Simulation summary

Formula  Case  Functional  Remark  Si 2p3/2 core ionization energy (relative to the vacuum level of the surface with no adsorbate, calibrated using one experimental peak) [eV]  ΔBE(Si 2p3/2) vs. the substrate peak [eV]  Initial-state contribution to the Si 2p3/2 core-level shift relative to the substrate peak [eV]  Final-state contribution to the Si 2p3/2 core-level shift relative to the substrate peak [eV]
Si(100)-(2×1):Cl with Cl–Si–Si–Cl dimers  surface Si atom (bonded to 3 Si, and to Si of the adsorbate; 1.9 Å below the adsorbate-free surface's top heavy atom) beside reacted SiCl2 (turned into Cl3Si (with Cl from the slab, on Si)), θ = 0.85 nm⁻²  r²SCAN ΔSCF on r²SCAN+rVV10 geometries  its lab check passed, but had no case like this; other products may be lower  105.07  0.14  0.06  0.08